Q: What does ωB97M-V/SMD//B3LYP-D4 with 12 explicit outer waters and a learned potential's vibrations give for the aqueous conversion of [Pb(NH3)2(H2O)3]²⁺ (square pyramidal, singlet) to [Pb(NH3)2(H2O)2]²⁺ (seesaw, singlet) (balanced with H2O(l)) (remark: not checked against measurements; unsure by about 10 kJ/mol)?
A: The standard Gibbs energy change at 25 °C is 10.0 kJ/mol.

Q: What does ωB97M-V/SMD//B3LYP-D4 with no outer waters give for the aqueous conversion of [MoO3(C7H4O3)(H2O)]²⁻ (distorted octahedral, singlet, ligand bound by 1 carboxyl O and 1 phenolic O) to [MoO3(C7H4O3)]²⁻ (trigonal bipyramidal, singlet, ligand bound by 1 carboxyl O and 1 phenolic O) (balanced by liquid water; ligand, in any protonation state: salicylate) (remark: not checked against measurements)?
A: The standard Gibbs energy change at 25 °C is -11.6 kJ/mol.

Task: estimate the PBE0-D3(BJ)/SMD//B3LYP-D4 with no outer waters result for the aqueous conversion of [Zr(C6H5O)(OH)(H2O)6]²⁺ (dodecahedral, singlet, ligand bound by 1 phenolic O) to [Zr(C6H5O)(OH)(H2O)5]²⁺ (pentagonal bipyramidal, singlet, ligand bound by 1 phenolic O) (balanced by liquid water; ligand, in any protonation state: phenolate) (remark: not checked against measurements).
Answer: standard Gibbs energy change at 25 °C 5.1 kJ/mol

Q: What does ωB97M-V/SMD//B3LYP-D4 with no outer waters give for the aqueous conversion of [Cu(C6H18N4)]⁺ (roughly tetrahedral, singlet, ligand bound by 4 amine N) to [Cu(C6H18N4)(H2O)]⁺ (tetrahedral, singlet, ligand bound by 3 amine N) (balanced by liquid water; ligand, in any protonation state: triethylenetetramine) (remark: not checked against measurements)?
A: The standard Gibbs energy change at 25 °C is 35.0 kJ/mol.